DFT results

With r2SCAN-L, we obtain for an O dopant on a N site (O_N) in trigonal HfTiN (P3m1, No. 156) (1 in 9) a N(E) within ~0.4 eV of E_F of 0.702 states/eV per atom.
Calculations on a monoclinic Pd2Au2Cu(1 1 0) slab (C2/m, No. 12) (7.1 Å film) with PBEsol yield a surface energy of 1.70 J m-2.
With r2SCAN+rVV10, we obtain for a tetragonal LaZnNiGe2(1 0 0) slab (I-4m2, No. 119) (8.3 Å film) a work function φ of 3.95 eV.
Calculations on the (001) surface of SC16 GaAs (Pa-3) (6.9 Å film) with HSE06 yield an E_vac − E_VBM of 5.65 eV. Measurements on GaAs (F-43m) find an ionisation energy of 5.4 eV ((001) face, c(2x8) reconstruction, corrected value, ultraviolet photoemission).